Simulation summary

Crystal; Case; Functional; Remark; Result
polar orthorhombic ZrO2 (space group Pca2_1) with 6.25% of the cations replaced by Y and 6.25% by V; stress-free, one quasi-random Zr28Y2V2O64 cell, single domain, axis 1 the long one and 3 along the polarization as counted from fluorite; DFT-LDA; not checked against measurements; "piezoelectric constant e31 -1.36 C/m²; piezoelectric constant e32 -2.20 C/m²; piezoelectric constant e15 0.26 C/m²; piezoelectric constant e24 0.91 C/m²"
wurtzite ZnO with 25% Na and 25% In on the cation sublattice; stress-free, one quasi-random Zn24Na12In12O48 cell, single domain; r2SCAN+rVV10; not checked against measurements; "piezoelectric constant e31 -0.56 C/m²; piezoelectric constant e15 -0.54 C/m²; piezoelectric constant e31,f of a clamped film -3.02 C/m²"